Calculated properties

half-Heusler PtTiGe / the study of doping limits (r2SCAN, against HSE06's band edges) / E_CBM − E_pin for n-type doping 0.02 eV / p-type Fermi-level pinning energy above the valence-band maximum -0.31 eV / lower of the two doping limits, each measured into the gap from its band edge -0.31 eV